{"formula": "LaCuGa3", "sg": "I4mm", "case": "neutral Ga-on-Cu antisite, 25-atom cell, from the pure elements", "xc": "r²SCAN+SOC", "remark": "doubtful: it includes the strain energy of another functional's geometry", "formation energy [eV]": -0.01}
{"formula": "C15 HfW₂", "sg": "Fd-3m", "case": "V_{W}⁰, 24-atom cell", "xc": "DFT (PBEsol)", "mean outward shift of the defect site's first shell of neighbours [Å]": -0.093, "largest shift of a host atom [Å]": 0.095}
{"formula": "InAl₅N₆", "sg": "P31m", "case": "Sn_{Al} (site 1 of 2), 1 in 15", "xc": "DFT (r2SCAN)", "calculated widest gap near the Fermi level [eV]": 3.060, "calculated gap between filled and empty levels [eV]": 0.000}
{"formula": "GeSi₂O₆", "sg": "C2", "case": "V_{Ge}⁰, 36-atom cell", "xc": "DFT (LDA)", "net spin moment of the cell [μB]": 4, "largest spin moment on one atom [μB]": 0.897}